[r2SCAN] SrZrAsN (P4/nmm): calculated density = 4.93 g/cm^3, cohesive energy = 5.33 eV/atom, electronic DOS g(EF) = 0.037 per eV per atom
[r2SCAN] Li3Cu(SO4)2·2H2O (P1): calculated density = 2.49 g/cm^3, formation energy ΔEcp relative to the most competing phases = 32 meV atom⁻¹, cohesive energy = 4.16 eV/atom
[r2SCAN] KV5Se8 (C2/m): calculated density = 5.18 g/cm^3, formation energy ΔEcp relative to the most competing phases = 4 meV atom⁻¹, cohesive energy = 4.24 eV/atom, electronic DOS g(EF) = 0.21 per eV per atom
[r2SCAN+rVV10] AuIn5Se8 (P-42m): calculated density = 5.95 g/cm^3, formation energy ΔEcp relative to the most competing phases = 26 meV atom⁻¹, cohesive energy = 3.34 eV/atom
[r2SCAN] Rb3MnCr4Sb2O14 (P-1): calculated density = 4.42 g/cm^3, formation energy ΔEcp relative to the most competing phases = 10 meV atom⁻¹, cohesive energy = 4.75 eV/atom
[r2SCAN+U] Cu2Mn4Ta4O15 (R-3c): calculated density = 7.28 g/cm^3, formation energy ΔEcp relative to the most competing phases = 143 meV atom⁻¹
[r2SCAN] TlBO2 (P41): calculated density = 6.35 g/cm^3, formation energy ΔEcp relative to the most competing phases = -7 meV atom⁻¹, cohesive energy = 5.46 eV/atom
[r2SCAN] Sc2TaN2 (P4/nmm): calculated density = 7.59 g/cm^3, formation energy ΔEcp relative to the most competing phases = 105 meV atom⁻¹, cohesive energy = 6.76 eV/atom, electronic DOS g(EF) = 0.46 per eV per atom